At the r2SCAN meta-GGA level, rhombohedral NaBi2CuTe4 [R3m] (carriers: holes, per-atom: 0.05) shows a SC transition temperature (r2SCAN, hole-doped, 0.05 h⁺/atom) of 0.0 K, a r2SCAN-based critical temperature for superconductivity in anisotropic theory under p-type doping of 0.05 holes per atom of 0.0 K, a r2SCAN electron-phonon coupling constant λ at a doping of 0.05 holes per atom of 0.31 and a logarithmic average frequency of the Eliashberg function α²F(ω) from r2SCAN with 0.05 doped holes per atom of 5.6 meV. According to r2SCAN meta-GGA, monoclinic Mo2Te3Se [Pm] (carriers: holes, per-atom: 0.05) has a SC transition temperature (r2SCAN, hole-doped, 0.05 h⁺/atom) of 3.4 K, a r2SCAN-based critical temperature for superconductivity in anisotropic theory under p-type doping of 0.05 holes per atom of 4.3 K, a r2SCAN electron-phonon coupling constant λ at a doping of 0.05 holes per atom of 0.69 and a logarithmic average frequency of the Eliashberg function α²F(ω) from r2SCAN with 0.05 doped holes per atom of 10.2 meV. At the r2SCAN meta-GGA level, monoclinic RhSbAs [P2_1/c] (carriers: holes, per-atom: 0.05) shows a SC transition temperature (r2SCAN, hole-doped, 0.05 h⁺/atom) of 0.7 K, a r2SCAN-based critical temperature for superconductivity in anisotropic theory under p-type doping of 0.05 holes per atom of 0.8 K, a r2SCAN electron-phonon coupling constant λ at a doping of 0.05 holes per atom of 0.41 and a logarithmic average frequency of the Eliashberg function α²F(ω) from r2SCAN with 0.05 doped holes per atom of 15.6 meV. According to r2SCAN meta-GGA, hexagonal HgGa2Te2 [P-6m2] (carriers: holes, per-atom: 0.05) has a SC transition temperature (r2SCAN, hole-doped, 0.05 h⁺/atom) of 0.0 K, a r2SCAN-based critical temperature for superconductivity in anisotropic theory under p-type doping of 0.05 holes per atom of 0.0 K, a r2SCAN electron-phonon coupling constant λ at a doping of 0.05 holes per atom of 0.16 and a logarithmic average frequency of the Eliashberg function α²F(ω) from r2SCAN with 0.05 doped holes per atom of 7.1 meV. According to r2SCAN meta-GGA, rhombohedral Ge2TeSe [R3m] (carriers: holes, per-atom: 0.05) has a SC transition temperature (r2SCAN, hole-doped, 0.05 h⁺/atom) of 0.2 K, a r2SCAN-based critical temperature for superconductivity in anisotropic theory under p-type doping of 0.05 holes per atom of 0.2 K, a r2SCAN electron-phonon coupling constant λ at a doping of 0.05 holes per atom of 0.35 and a logarithmic average frequency of the Eliashberg function α²F(ω) from r2SCAN with 0.05 doped holes per atom of 9.3 meV. At the r2SCAN meta-GGA level, trigonal HgSnSe2 [P3m1] (carriers: holes, per-atom: 0.05) shows a SC transition temperature (r2SCAN, hole-doped, 0.05 h⁺/atom) of 1.9 K, a r2SCAN-based critical temperature for superconductivity in anisotropic theory under p-type doping of 0.05 holes per atom of 2.0 K, a r2SCAN electron-phonon coupling constant λ at a doping of 0.05 holes per atom of 0.59 and a logarithmic average frequency of the Eliashberg function α²F(ω) from r2SCAN with 0.05 doped holes per atom of 8.4 meV. At the r2SCAN meta-GGA level, cubic LiCuS [F-43m] (carriers: holes, per-atom: 0.05) shows a SC transition temperature (r2SCAN, hole-doped, 0.05 h⁺/atom) of 0.0 K, a r2SCAN-based critical temperature for superconductivity in anisotropic theory under p-type doping of 0.05 holes per atom of 0.0 K, a r2SCAN electron-phonon coupling constant λ at a doping of 0.05 holes per atom of 0.13 and a logarithmic average frequency of the Eliashberg function α²F(ω) from r2SCAN with 0.05 doped holes per atom of 21.0 meV. At the r2SCAN meta-GGA level, orthorhombic silicon carbide [Pnnm] (carriers: holes, per-atom: 0.05) shows a SC transition temperature (r2SCAN, hole-doped, 0.05 h⁺/atom) of 0.0 K, a r2SCAN-based critical temperature for superconductivity in anisotropic theory under p-type doping of 0.05 holes per atom of 0.0 K, a r2SCAN electron-phonon coupling constant λ at a doping of 0.05 holes per atom of 0.26 and a logarithmic average frequency of the Eliashberg function α²F(ω) from r2SCAN with 0.05 doped holes per atom of 54.2 meV. In experiments on SiC (3C, F-43m), the superconducting temperature is 1.4 K (heavily boron-doped bulk, effective B concentration above 1e21 cm-3, approximate).